{"compound": "2H-SiC", "space_group": "P63mc", "system": "(10-10) surface, 13.3 Å film, hydrogen-capped", "method": "r2SCAN", "γ (relative to bulk and molecular H₂) [J/m²]": 0.009}
{"compound": "4H-Ge(0001) surface", "system": "6.7 Å thick hydrogen-passivated film", "method": "MS2", "remark": "doubtful: it includes the strain energy of another functional's geometry", "γ (relative to bulk and molecular H₂) [J/m²]": 0.218}
{"compound": "hexagonal SnGe (tin germanide)", "space_group": "P6₃mc", "system": "(101̄0) surface, 11.2 Å thick hydrogen-passivated film", "method": "r²SCAN+D3(BJ)", "remark": "doubtful: it includes the strain energy of another functional's geometry", "γ (relative to bulk and molecular H₂) [J/m²]": 0.468}
{"compound": "c-Si(111) surface", "system": "9.5 Å thick hydrogen-passivated film", "method": "PBE", "γ (relative to bulk and molecular H₂) [J/m²]": 0.109}
{"compound": "zinc-blende SiGe(110) surface", "system": "7.9 Å thick hydrogen-passivated film", "method": "PET-MAD-S 1.6 (machine-learned potential)", "γ (relative to bulk and molecular H₂) [J/m²]": 0.316}
{"compound": "orthorhombic Si₃GeSn₂(010) surface", "space_group": "Imm2", "system": "8.3 Å thick hydrogen-passivated film", "method": "PBEsol", "γ (relative to bulk and molecular H₂) [J/m²]": 0.250}
{"compound": "trigonal SnGe₃ (tin germanide)", "space_group": "P3m1", "system": "(112̄0) surface, 6.3 Å thick hydrogen-passivated film", "method": "LDA", "γ (relative to bulk and molecular H₂) [J/m²]": 0.188}
{"compound": "tetragonal Ge₃Si(100) surface", "space_group": "P4̄m2", "system": "5.9 Å thick hydrogen-passivated film", "method": "LDA", "remark": "doubtful: it includes the strain energy of another functional's geometry", "γ (relative to bulk and molecular H₂) [J/m²]": 0.144}
{"compound": "trigonal SnSi₂Ge₃(112̄0) surface", "space_group": "P3m1", "system": "8.1 Å thick hydrogen-passivated film", "method": "MACE-MPA-0 (machine-learned potential)", "γ (relative to bulk and molecular H₂) [J/m²]": 0.192}
{"compound": "orthorhombic SiSn(100) surface", "space_group": "Imm2", "system": "8.4 Å thick hydrogen-passivated film", "method": "revPBE+D3(BJ)", "remark": "doubtful: it includes the strain energy of another functional's geometry", "γ (relative to bulk and molecular H₂) [J/m²]": 0.455}
{"compound": "alpha-Sn(110) surface", "system": "9.5 Å thick hydrogen-passivated film", "method": "LDA", "γ (relative to bulk and molecular H₂) [J/m²]": 0.451}
{"compound": "cubic diamond (C)", "system": "(110) surface, 15.1 Å thick hydrogen-passivated film", "method": "PBEsol", "γ (relative to bulk and molecular H₂) [J/m²]": -0.797}
{"compound": "orthorhombic GeSi₅(010) surface", "space_group": "Imm2", "system": "17.4 Å thick hydrogen-passivated film", "method": "LDA", "remark": "doubtful: it includes the strain energy of another functional's geometry", "γ (relative to bulk and molecular H₂) [J/m²]": 0.117}